EAM (force field) gives tetragonal Ta2NiPd11Al2 (I4/mmm) a cell volume per atom of 15 Å³/atom.
r2SCAN gives a substitutional O impurity at the N site (next to 1 Cr, 1 Ti and 4 W) in tetragonal TiWCr2N2 (P4mm) (1/8 substitution) a unit cell dimension a of 2.946 angstrom, a cell length c of 7.208 angstrom, a mean dopant–neighbour distance over the 6 closest atoms of 2.153 angstrom and a relative variation of the volume per atom of 0.276 %.
r2SCAN predicts that the (1 1 0) face of cubic HfCu2In (Fm-3m) (film thickness 8.9 Å) has a work function φ of 4.6 eV.
PBEsol gives the (10-10) surface of Hf3Cu4Si2 (P-62m) (21.6 Å film) an E_surf of 2.5 J/m^2.
optB88-vdW gives tetragonal ordered Ta0.5Nb0.5Zn (P4mm) a cell volume per atom of 17 Å³/atom.
PET-OMat-S (machine-learned potential) predicts that orthorhombic Ta5VRhNi (Pmm2) has a K_0 of 202 GPa.
HSE06 gives the (1 1 0) face of orthorhombic Cu2CdSiS2Se2 (Fmm2) (film thickness 5.5 Å) a theoretical smallest valence-to-conduction band gap at the same k-point of 2.475 eV.
PBEsol+DMFT gives pseudo-hollandite TlCr5Se8 a maximum dynamically screened moment of a d shell in the paramagnetic state of 3.204 μ_B and a largest instantaneous d-shell magnetic moment of 3.415 μ_B.
PBEsol gives I substituting for S (site 2 of 2) in BaLaMn2S5 (P4/mmm) (1 in 20) (remark: not the ground state; doubtful) a density of states within about 0.4 eV of the Fermi energy of 0.338 states/eV per atom.
HSE06+D3(BJ) predicts that triclinic AsTeS2 (P1) (remark: doubtful: it includes the strain energy of another functional's geometry) has an enthalpy of formation of -0.1 eV per atom.
PBEsol+D3(BJ) gives BAl3Sb2As2 (Cmm2) a density of states within about 0.4 eV of the Fermi energy of 0.054 states/eV per atom.
r2SCAN+SOC gives the (1 0 0) face of tetragonal Y2Pd2In (P4/mbm) (film thickness 3.8 Å) a work function φ of 3.2 eV.
PBE0 gives a neutral vacant As site (site 2 of 4) in orthorhombic In4GaAs4Sb (Imm2) (supercell of 30 atoms) (remark: doubtful) a net spin magnetization integrated over the cell of 0.500 μ_B and a highest spin magnetic moment among all atomic sites of 0.071 μ_B.
r2SCAN predicts that hexagonal Y5Ge3 (P63/mcm) has a density of states within about 0.4 eV of the Fermi energy of 0.523 states/eV per atom.
mBEEF gives Mo substituting for Ti (3-fold site) in Hf4Ti4C5 (R3m) (25% Mo) a density of states within about 0.4 eV of the Fermi energy of 0.333 states/eV per atom.
PBEsol gives a substitutional Pd impurity at the Rh site (site 3 of 3) in tetragonal ordered W0.2Mo0.8Rh (P4/mmm) (5% Pd doping) a density of states within about 0.4 eV of the Fermi energy of 0.653 states/eV per atom.
LDA gives a freestanding sheet of monoclinic Ge2SnF8 (C2/m) (2L) an electron affinity χ of 4.0 eV.
PET-OMat-S (machine-learned potential) gives the (010) surface of SrScAgTe3 (P21/m) (8.5 Å film) an E_surf of 0.4 J/m^2.
r2SCAN predicts that a substitutional P impurity at the C site (next to 4 Ge) in monoclinic Ge6Si5C3 (Cm) (1/6 substitution) has a density of states within about 0.4 eV of the Fermi energy of 0.117 states/eV per atom.
r2SCAN+D4 predicts that a substitutional Ba impurity at the Sr site (next to 4 Ag and 3 Ga) in orthorhombic Sr2AgGa (Amm2) (1/12 substitution) has a density of states within about 0.4 eV of the Fermi energy of 0.754 states/eV per atom.
When LaN (Fm-3m) is measured, the Debye temperature is 300 K (B1, calorimetric, computed per mole of metal atoms, not per mole of all atoms, low-temperature specific heat). PBEsol gives rock-salt LaN (Fm-3m) an isotropic aggregate V_P of 5.624 km s⁻¹, an aggregate shear-wave velocity V_S of 3.133 km s⁻¹ and a Debye temperature from elastic constants of 395.6 K.
PBEsol gives tetragonal MgCdZnHgS4 (I-4) an effective mass of electrons of 0.15 mₑ.
PET-OMat-S (machine-learned potential) gives neutral Ni on the Pd site (next to 6 Ni and 6 Pd) in monoclinic Pd3Ni2 (C2/c) (Pd-rich environment, 30 atoms per supercell) a formation energy of 0.0 eV.
MS2 gives rhombohedral Ti4Bi3Sb (R3) a density of states within about 0.4 eV of the Fermi energy of 0.650 states/eV per atom.
HSE06 gives Ge substituting for Sb (site 3 of 4) in a sheet of In2Sb4Se4Te5 (25% Ge) a work function φ of 5.4 eV.
HSE06+D3 gives a freestanding sheet of trigonal Mg2VI6 (P-31m) (2L) an average distance from each atom to its closest neighbor of 2.871 angstrom, a thickness t measured between outermost atomic centres of 10.25 angstrom and a mean interlayer distance of 6.968 angstrom.
LDA gives the (0 1 0) face of orthorhombic TiAl2 (Pmmn) (film thickness 9.4 Å) a density of states within about 0.2 eV of the Fermi energy of 0.830 states/eV per atom.
r2SCAN gives a substitutional Bi impurity at the W site in ω-WB2 (1/16 substitution) a density of states within about 0.4 eV of the Fermi energy of 0.270 states/eV per atom.
HSE06 predicts that a neutral H interstitial in trigonal NaMgCuF6 (P312) (supercell of 27 atoms) has a theoretical largest gap near E_F of 3.325 eV, a theoretical energy of the lowest unoccupied state relative to the highest occupied state of 0.102 eV, a net spin magnetization integrated over the cell of 5 μ_B and a highest spin magnetic moment among all atomic sites of 1.299 μ_B.
r2SCAN gives the (10-10) face of hexagonal Mg3Y3Ir2Au (P-62m) (film thickness 19.1 Å) an average distance from each atom to its closest neighbor of 2.775 angstrom, a z_max − z_min of the slab's atomic positions of 17.88 angstrom and a shortest interatomic distance d_min of 2.603 angstrom.
SOGGA gives a neutral Al vacancy (site 1 of 3) in Co4PtAl5 (P4/mmm) (40-atom cell) a density of states within about 0.4 eV of the Fermi energy of 0.499 states/eV per atom.
PBEsol gives tetragonal Zr5Ru4Ni (P4/mmm) a density of states within about 0.2 eV of the Fermi energy of 0.614 states/eV per atom, a Voigt–Reuss–Hill shear modulus of 68.76 GPa, a Hill-averaged Young's modulus of 183.6 GPa, a stiffness matrix element C11 of 320.7 GPa, a stiffness matrix element C12 of 115.1 GPa and a stiffness matrix element C13 of 135.2 GPa.